orthorhombic MoCoB₂ in Pnma | r²SCAN | density ρ 8.11 g/cc | energy relative to competing phases 52 meV per atom | cohesive energy of the solid 6.04 eV/atom | density of states at the Fermi level 0.47 per eV per atom
cubic Li₃N | HSE | calculated direct band gap 5.78 eV
Mo2Mn3Si in P63/mmc, double counting: fixed, kelvin: 600 | PBEsol+DMFT at 600 K with a fixed double counting | proportion of states on the magnetic ions at the poorer edge of the DMFT band gap, defined as 0 if the gap is absent or set by a broad band 0.0 %
monoclinic FeTi₂VO₇ in Cc | r2SCAN+U | E_form -2.71 eV/atom